Computed values

With LAK on r2SCAN geometries, we obtain for a Zn atom (bonded to 4 O; 3.27 Å from the defect) at interstitial H (charge -1; as H on metal; nearest metals Zn at 1.6 Å, In at 2.0 Å, Zn at 3.2 Å, Zn at 3.3 Å and In at 3.7 Å) in low-density a-InGaZnO₄ (ρ = 5.53 g/cm³) (remark: such values missed their lab check; a learned potential made the glass; usually not the lowest form at this charge) a ⁶⁷Zn quadrupole coupling C_Q (eQV_zz/h) of 26.6 MHz.